* BiMnVO5 [P2_1/c]: r2SCAN+U compression modulus 70 GPa
* Ca2ZnN [Cmcm]: GGA-PBEsol compression modulus 47 GPa
* HfNb2B4 [Immm]: r²SCAN compression modulus 268 GPa
* NaLi2Cu3As2 [R-3m]: r²SCAN compression modulus 45 GPa
* NaCl-type scandium monosulfide: r2SCAN+rVV10 compression modulus 110 GPa
* Ca4AuGa3 [Pmm2]: GGA-PBEsol compression modulus 41 GPa
* Ag2CdSnSe2S2 [C2]: r²SCAN compression modulus 53 GPa
* Tb3CoNi [C2/m]: r²SCAN compression modulus 56 GPa